{"formula": "bixbyite In2O3", "sg": "Ia-3", "case": "interstitial Ni, charge +2, 2 unpaired electrons", "xc": "PBEsol", "Ni–In distance (2nd to 4th nearest In atoms) [Å]": 2.64, "k_stretch(Ni–In) for the 2nd–4th closest In atoms to Ni [eV/Å²]": 4.7}